First-principles data

Be3HgSe4 (space group P-43m, cubic) by hybrid DFT (HSE06) => heat of formation -0.69 eV per atom